At the r²SCAN level, Cu4Mg2Ca3 [C2/m, No. 12] shows an elastic constant (C44) of 26.8 GPa, an elastic constant (C55) of 15.3 GPa, an elastic constant (C66) of 21.2 GPa, an elastic constant (C15) of -0.4 GPa, an elastic constant (C25) of 6.4 GPa and an elastic constant (C35) of -0.1 GPa.
According to r²SCAN, Al5Ni2Y [Immm, No. 71] has a mean Bader basin volume (Y) of 16.4 Å³, a mean Bader basin volume (Ni) of 29.4 Å³ and a mean Bader basin volume (Al) of 10.8 Å³.
According to r²SCAN, RhMo2Nb3 [P4/mmm, No. 123] has a mean Bader charge (Nb) of 0.79 e, a mean Bader charge (Mo) of -0.58 e and a mean Bader charge (Rh) of -1.21 e.
At the r²SCAN level, Sn2IrLa6 [P-62m, No. 189] shows a volume of 31.8 Å³ per atom.